Simulation summary

grain-boundary diffusion of Ir along the (10-12)[1-210] symmetric tilt boundary of hcp Ru | RPBE (remark: the same calculation in r2SCAN missed its lab check) | Q along [1-210] (formation + migration): 3.55 eV | Q along [10-1-1] (formation + migration): 3.97 eV | minimum activation energy over directions, referenced to bulk diffusion: -1.47 eV | lowest grain-boundary diffusion activation energy relative to bulk, including the segregation energy: -1.44 eV